Simulation summary

Task: estimate the vdW-DF-C09 result for the (010) surface plane of PtNi2Cu3 (Cm) (7.8 Å film).
Answer: net spin moment 0.15 μB/atom